First-principles data

formula & space group & case & method & remark & result \\
\hline
rhombohedral ordered In$_{0.5}$Al$_{1.5}$O$_{3}$ & R3, No. 146 & Pb$_\text{Al}$ defect (site 3 of 3), 1 in every 12 substituted & LAK & doubtful: it includes the strain energy of another functional's geometry & substitution energy E$_{sub}$ 8.4 eV \\
tetragonal ReSTe & I$\bar{4}$m2, No. 119 & neutral Te$_\text{Re}$ defect, supercell size: 24 atoms, reference: pure elements & PET-OMat-S (machine-learned potential) & - & formation energy 3.8 eV \\
zinc selenide (ZnSe) & - & (10$\bar{1}$0) surface slab, ~10 Å thick, outermost Se replaced by O & PBE0@PBE & - & computed minimum vertical band gap 2.635 eV \\
tetragonal HfO$_{6}$SnSr$_{2}$ & I4/m, No. 87 & Al$_\text{Sn}$ defect, 1 in every 4 substituted & DFT (LDA) & - & substitution energy E$_{sub}$ -1.9 eV \\
LiAgAu2 & F222 & - & WC & - & near-Fermi-level density of states (DOS, window half-width ≈ 0.4 eV) 0.247 states/eV per atom \\
tetragonal CuO$_{4}$Sn$_{3}$ & P4mm, No. 99 & - & AM05 & doubtful & near-Fermi-level density of states (DOS, window half-width ≈ 0.4 eV) 0.197 states/eV per atom \\
monoclinic ordered W$_{0.5}$Mo$_{0.5}$GeSi & C2/m, No. 12 & (110) slab, 12.0-Å-thick slab & DFT-r2SCAN & - & work function Φ 5.0 eV \\
YNiSi3 & Cmmm & (100) surface, 7.8 Å film & DFT-PBE & - & work function Φ 4.3 eV \\